DFT results

Fe<sub>7</sub>Ni<sub>2</sub>(0001) slab [P-3m1], 7.3 Å thick film | PBEsol | specific surface energy 3.08 J m-2
CdSn<sub>5</sub>Se<sub>6</sub>(010) slab [C2/m], 18.8 Å thick film | PET-OMat-S (machine-learned potential) | specific surface energy 0.25 J m-2
IrRh<sub>4</sub>(110) slab [I4/m], 12.7 Å thick film | PET-OMAD-S (machine-learned potential) | specific surface energy 2.75 J m-2
Ag<sub>2</sub>GeO<sub>3</sub>(100) slab [Cmc2<sub>1</sub>], 9.7 Å thick film | MACE-MPA-0 (machine-learned potential) | specific surface energy 0.19 J m-2